Simulation summary

LAK on r²SCAN geometries run on a-InGaZnO4 obtained at a quenching rate of 270 K ps⁻¹, In atom (bonded to 5 O; 3.08 Å from the defect) at interstitial H (charge +1; as a hydroxyl; nearest metals Zn at 2.5 Å, Ga at 2.6 Å, In at 2.6 Å, Zn at 2.9 Å and In at 3.1 Å) (remark: such values missed their lab check, which had only other elements; a learned potential made the glass) finished: quadrupole coupling C_Q of ¹¹⁵In = 251 MHz